First-principles data

## GaAlAs2 (space group P3m1), Hg substituting for Al, under -0.8% of biaxial strain in the (0001) plane, 1 in 9
DFT (LDA) results
calculated largest energy gap near the Fermi level: 0.459 eV
calculated HOMO-LUMO energy gap ΔEHL: 0.000 eV

## MoTiTe₄, 2D sheet
DFT-PBEsol results
mean density of states in a window of roughly ±0.4 eV centred on EF: 0.697 states/eV per atom